Task: estimate the LDA result for Al-doped anatase TiO$_2$ with 2 Al substituting for Ti and 1 oxygen vacancy per 8 formula units (lowest arrangement found, (101) film at 0% biaxial strain, space group P-1, the ideal anatase cell's axes) (remark: the same calculation in r2SCAN+rVV10 missed its lab check; the anatase cell is partly reconstructed; for one orientation of the dopants; its symmetry isn't settled; r2SCAN+rVV10 missed a lab check of how strain shifts anatase's soft mode).
Answer: soft-mode frequency ω$_s$ in the a direction 17 cm-1, soft-mode frequency along the b axis 127 cm-1, soft-mode frequency along the c axis 91 cm-1, fractional soft-mode contribution to ε$_{ion}$ along a 0.11, ratio of the soft-mode dielectric strength to the ionic permittivity along b 0.12 and c-axis soft-mode contribution normalized to the c-axis ionic dielectric constant 0.12

Q: What does PBEsol give for a periodic (110) heterostructure of rutile-structured TiO$_2$ and SiO$_2$ (1 and 1 cation planes in turn, stress-free, space group Pmm2, the ideal rutile cell's axes a ≤ b) (remark: the same calculation in r2SCAN+rVV10 missed its lab check; the cell is polar, so this may be a frozen ferroelectric's response; undoped rutile TiO2 comes out much too soft)?
A: The soft-mode frequency ω$_s$ in the a direction is 212 cm-1, the soft-mode frequency along the b axis is 212 cm-1, the soft-mode frequency along the c axis is 136 cm-1, the fractional soft-mode contribution to ε$_{ion}$ along a is 0.48, the ratio of the soft-mode dielectric strength to the ionic permittivity along b is 0.48 and the c-axis soft-mode contribution normalized to the c-axis ionic dielectric constant is 0.12.

Task: estimate the PBEsol result for a rutile TiO$_2$ supercell (16 formula units) containing 1 oxygen vacancy and 2 Bi substituting for Ti (lowest-energy config. found, stress = 0, SG Cm, ideal rutile axes, a ≤ b) (remark: the same calculation in r2SCAN+rVV10 missed its lab check; the rutile cell can't hold a distortion that may lower it; the cell is polar, so this may be a frozen ferroelectric's response; undoped rutile TiO2 comes out much too soft).
Answer: soft-mode frequency ω$_s$ in the a direction 38 cm-1, soft-mode frequency along the b axis 38 cm-1, soft-mode frequency along the c axis 53 cm-1, fractional soft-mode contribution to ε$_{ion}$ along a 0.15, ratio of the soft-mode dielectric strength to the ionic permittivity along b 0.15 and c-axis soft-mode contribution normalized to the c-axis ionic dielectric constant 0.35

Task: estimate the r2SCAN+rVV10 result for rutile TiO2 with 2 Y for Ti and 1 W for Ti in 8 formula units (lowest arrangement found, stress-free, space group Imm2, the ideal rutile cell's axes a ≤ b) (remark: this method missed its lab check; the cell is polar, so this may be a frozen ferroelectric's response; undoped rutile TiO2 comes out much too soft).
Answer: soft-mode frequency ω$_s$ in the a direction 82 cm-1, soft-mode frequency along the b axis 82 cm-1, soft-mode frequency along the c axis 67 cm-1, fractional soft-mode contribution to ε$_{ion}$ along a 0.12, ratio of the soft-mode dielectric strength to the ionic permittivity along b 0.12 and c-axis soft-mode contribution normalized to the c-axis ionic dielectric constant 0.26

Q: What does LDA give for anatase TiO$_2$ co-doped with 2 Ga and 2 Ta on Ti sites per 8 formula units (lowest-energy config. found, stress = 0, SG C2/m, ideal anatase axes, a ≤ b) (remark: the same calculation in r2SCAN+rVV10 missed its lab check)?
A: The soft-mode frequency ω$_s$ in the a direction is 142 cm-1, the soft-mode frequency along the b axis is 264 cm-1, the soft-mode frequency along the c axis is 321 cm-1, the fractional soft-mode contribution to ε$_{ion}$ along a is 0.13, the ratio of the soft-mode dielectric strength to the ionic permittivity along b is 0.57 and the c-axis soft-mode contribution normalized to the c-axis ionic dielectric constant is 0.14.

Task: estimate the PBEsol result for the perovskite compound SrTiO$_3$ ((111) film clamped to the lattice of BaSnO3, space group Cc, pseudocubic axes a ≤ b ≤ c) (remark: the same calculation in r2SCAN+rVV10 missed its lab check; the cell is polar, so this may be a frozen ferroelectric's response; r2SCAN+rVV10 missed a lab check of how strain shifts anatase's soft mode; omits the quantum motion that keeps real SrTiO3 non-polar).
Answer: soft-mode frequency ω$_s$ in the a direction 121 cm-1, soft-mode frequency along the b axis 82 cm-1, soft-mode frequency along the c axis 81 cm-1, fractional soft-mode contribution to ε$_{ion}$ along a 0.34, ratio of the soft-mode dielectric strength to the ionic permittivity along b 0.19 and c-axis soft-mode contribution normalized to the c-axis ionic dielectric constant 0.18

Task: estimate the LDA result for the layered Ruddlesden-Popper perovskite Ba$_3$Hf$_2$O$_7$ ((001) film at +2% biaxial strain, space group Cmcm, the ideal Ruddlesden-Popper cell's axes a ≤ b) (remark: the same calculation in r2SCAN+rVV10 missed its lab check; functionals give different space groups; r2SCAN+rVV10 missed a lab check of how strain shifts anatase's soft mode).
Answer: soft-mode frequency ω$_s$ in the a direction 77 cm-1, soft-mode frequency along the b axis 77 cm-1, soft-mode frequency along the c axis 122 cm-1, fractional soft-mode contribution to ε$_{ion}$ along a 0.47, ratio of the soft-mode dielectric strength to the ionic permittivity along b 0.47 and c-axis soft-mode contribution normalized to the c-axis ionic dielectric constant 0.25

Q: What does PBEsol give for rutile-phase TiO$_2$ with 4 substitutional Ge on the Ti sublattice per 8-formula-unit supercell (one special quasirandom structure, stress-free, monoclinic Cm, axes of the ideal rutile cell ordered a ≤ b) (remark: the same calculation in r2SCAN+rVV10 missed its lab check; the cell is polar, so this may be a frozen ferroelectric's response; undoped rutile TiO2 comes out much too soft)?
A: The soft-mode frequency ω$_s$ in the a direction is 91 cm-1, the soft-mode frequency along the b axis is 91 cm-1, the soft-mode frequency along the c axis is 164 cm-1, the fractional soft-mode contribution to ε$_{ion}$ along a is 0.14, the ratio of the soft-mode dielectric strength to the ionic permittivity along b is 0.14 and the c-axis soft-mode contribution normalized to the c-axis ionic dielectric constant is 0.18.